Simulation summary

DFT (r2SCAN) gives H_i in a-SnO2 (remark: a learned potential made the glass; not checked against measurements; the RPA puts such levels lower in energy; some of its traps are shallow in r2SCAN, and may ionise in a larger cell) a standard deviation of the ε(+1/-1) transition level across defect sites of 0.23 eV and a transition energy E(+1/-1), standard deviation over sites, after any downhill jump in each charge state of 0.27 eV.
hybrid DFT (HSE06) gives interstitial oxygen in amorphous indium gallium oxide (In:Ga = 3:1) (remark: a learned potential made the glass; not checked against measurements, and a related check on crystals missed) a standard deviation of the ε(0/-2) transition level across defect sites of 0.13 eV.
hybrid DFT (HSE06) gives F_O in amorphous In-Ga-Zn-O (In:Ga:Zn = 3:1:2) (remark: a learned potential made the glass; not checked against measurements; some sites trap no further electrons; some of its traps are shallow in r2SCAN, and may ionise in a larger cell) a standard deviation of the ε(+1/-1) transition level across defect sites of 0.39 eV.